Simulation summary

compound, space group, system, theory, remark, result
pseudomorphic Rh/W(100), -, -, RPBE, the same calculation in r2SCAN+rVV10 missed its lab check on wetting, "energy per atom to add monolayer 1 from the unstrained bulk metal (negative if it wets) -1.30 eV; energy per atom to add monolayer 2 from the unstrained bulk metal 0.31 eV; energy per atom to add monolayer 3 from the unstrained bulk metal 0.25 eV; change in surface energy from the first monolayer, against the bulk metal -2.04 J/m²; binding energy per atom of the first monolayer against free atoms (positive if bound) 6.29 eV; energy per atom to bury the first monolayer under the substrate's top layer 1.79 eV"
OH⁻ attack on SiH(SiH3)2–Cl (molecular model of silicon after a halogen etch) in water with rupture of the Si–Cl bond, -, "3 further explicit waters, etchant at 1 mol/L, direct path with no adduct", B3LYP-D4/C-PCM, "this method missed its lab check; rough, as its top isn't a saddle", Gibbs energy rise at 25 °C (between the two points that set ωB97M-V's barrier) 41.5 kJ/mol
CH3N(C)CH2CNC(a) → CH3N(C)CH2C(a) + CN(a) on the nickel (111) surface, -, -, optB88-vdW//rev-vdW-DF2, not checked against measurements, reaction energy (each species adsorbed separately) -0.38 eV
NTi, "Fm-3m, cubic", "free-standing 2.99 nm thick (110) film, 20 atomic layers, 300 K, current along [1-10], by projection on atomic spheres", DFT-r2SCAN, -, share of the ballistic conductance carried by surface states (over 75% of their weight within 5 Å of the surface) 8 %
V_O near the orthorhombic Hf0.5Zr0.5O2(100)/amorphous SiO2 interface, -, "0.7 Å into the orthorhombic Hf0.5Zr0.5O2 from interface 1, total charge 0, reaction: the O vacancy + H2 → 2 H on its cations", RPBE, "one path at one site in one model; the start was held apart, and is no minimum; the H2 is bound to the site; a doubtful saddle; no saddle lies above both ends; more than one step, with one saddle converged; not checked against measurements", forward barrier 0.00 eV
ZrSe2/ZrSe2 bilayer in AbC CbA registry with the top layer rotated in plane by 180°, -, "under a vertical pressure of 2 GPa, sites lettered from the bottom, anions in capitals", optB86b-vdW, not checked against measurements; sensitive to the choice of valence shells, energy (enthalpy) relative to AbC AcB stacking 140.76 meV per unit cell; interlayer spacing between the facing atomic planes 3.314 Å
H interstitial in amorphous In-Ga-Zn-O (In:Ga:Zn = 5:1:3), -, mean over samples, DD-PBE0 + transition-state theory with r²SCAN prefactors, "a learned potential made the glass; the activation energy is too high, to judge by measurements", "log10 of the defect's diffusivity in cm²/s (charge +1, at 100 °C) -19.9; log10 of the defect's diffusivity in cm²/s (charge +1, at 200 °C) -15.9; log10 of the defect's diffusivity in cm²/s (charge +1, at 300 °C) -13.3; log10 of the defect's diffusivity in cm²/s (charge +1, at 400 °C) -11.5"
the gas-phase ion-pair formation e⁻ + BOI → BO⁻ + I⁺ + e⁻, -, -, CCSD(T)//ωB97X-D3(BJ), not checked against measurements, thermochemical threshold energy at 0 K 11.25 eV
amorphous In-Ga-Zn oxide (In:Ga:Zn = 4:2:3), -, "O atom (bonded to 3 In and 1 Zn; 3.73 Å from the defect) at an O vacancy holding one H (charge -1; as H on metal; the missing O was bonded to 3 In and 1 Zn; nearest metals In at 1.9 Å, In at 2.2 Å, In at 2.2 Å, In at 2.4 Å and Zn at 2.9 Å)", DFT-r2SCAN, "not checked against measurements; a learned potential made the glass; it may ionize in a larger cell; metals trap two of the electrons, and in HSE06 such forms are almost never as stable as charge +1; without the cell's charged background, about 0.2 eV higher per unit of positive charge; with the core hole its sign may differ", initial-state O 1s binding-energy shift (relative to its element's mean in the defect-free film) -0.18 eV; initial-state O 1s binding-energy shift (relative to the same atom without the defect) -0.44 eV
Ta(CH3O) adsorbed on Al-terminated Al3Ta(110), -, -, rev-vdW-DF2, -, net Bader charge on the adsorbate -0.50 e; work function change on adsorption (one adsorbate per 1.4 nm²) -0.31 eV; highest harmonic wavenumber of the adsorbate 2996 cm-1
Ta2N, P-31m, "Ni migration by the vacancy mechanism, on Ta's site, paired with a vacancy of Ta", DFT-r2SCAN, -, Bader charge of Ni (at the transition state) -0.15 e; magnetic moment of Ni (at the transition state) 0.0 μB; relaxation volume (at the transition state) -2.2 Å³; shortest Ni-N distance (at the transition state) 1.94 Å
"the aqueous oxidation of the Ge-Si bond of GeH-Si at a corner of a ten-atom cage cut from silicon and capped with H, as on a (111) face, with Si elsewhere (a cluster model of SiGe) by HO2⁻", -, "3 further explicit waters, etchant at 1 mol/L, multistep oxidation", LC-ωPBE-D3(BJ)/SMD//B3LYP-D4, this method missed its lab check, "Gibbs energy of the reactant complex relative to the separated reactants (25 °C) 30.0 kJ/mol; Gibbs energy of the first transition state relative to the separated reactants (Si-O forms, 25 °C) 46.8 kJ/mol; Gibbs energy of the intermediate relative to the separated reactants (with the bond whole, 25 °C) 27.7 kJ/mol; Gibbs energy of the second transition state relative to the separated reactants (Ge-O forms, Ge-Si breaks and O-O breaks, 25 °C) 79.7 kJ/mol; Gibbs energy of the product complex relative to the separated reactants (25 °C) -373.4 kJ/mol"
amorphous indium gallium zinc oxide with an atomic ratio of In:Ga:Zn = 2:2:1, -, "mean spectrum of 8 random O atoms, defect-free, quenched sample 2, 1 eV broadening, energy scale calibrated to ZnO's measured peak", r²SCAN with half a core hole, not checked against measurements; a learned potential made the glass, peak cross-section of the O K-edge absorption (the only peak) 1.01 Mb
"Mo(110)-(2×1)-O (θ = 1/2, 3-fold hollow sites)", -, "C atom (in C8H10O2Ru; bonded to 2 H, C and Ru; one of 2 alike) of reacted tricarbonyl(2,3-dimethylbutadiene)ruthenium (split into C8H10O2Ru (on Mo and O) and CO (on Mo)), coverage 0.89 per nm²", r²SCAN+rVV10, other products may be lower, bond length C-H 1.08 Å; bond length C-C 1.39 Å; bond length C-Ru 2.39 Å; height above the adsorbate-free surface's top heavy atom 3.1 Å
CH2NH2 adsorbed on Si-terminated CoSi2(111), -, -, r²SCAN+rVV10//rev-vdW-DF2, the same calculation in rev-vdW-DF2 missed its lab check, "formation energy (against CH4(g), NH3(g) and H2(g)) 0.66 eV"
(CH3)3CN* → CH3C(CH2)(CH3)N* + H* on the Si-terminated Mo3Si(110) surface, -, -, optB88-vdW//rev-vdW-DF2, not checked against measurements, reaction energy (each species adsorbed separately) 0.37 eV